{"formula": "MnCoTe2", "sg": "Pmma", "case": "-3% biaxial strain in the (001) plane", "xc": "AM05", "density of states N(E) averaged over approximately E_F ± 0.2 eV [states/eV per atom]": 0.833, "spin polarisation in the vicinity of the Fermi level [%]": 0.37, "largest on-site spin moment [Bohr magnetons]": 2.418}
{"formula": "Al2GaInSb4", "sg": "P3m1, no. 156", "case": "(0001)-plane biaxial strain: -3%", "xc": "DFT (PBEsol)", "frequency of the lowest Γ-point optical mode (negative values denote imaginary frequencies) [cm-1]": 22.19}
{"formula": "Au3Bi", "sg": "Pmmn", "xc": "DFT (PBE)", "density of states N(E) averaged over approximately E_F ± 0.2 eV [states/eV per atom]": 0.433}
{"formula": "AlGa2InO6", "sg": "R3, no. 146", "case": "uniaxially strained by -2.25% along [1-100], zero transverse strain", "xc": "PBE+D3(BJ)", "computed bandgap energy [eV]": 3.08}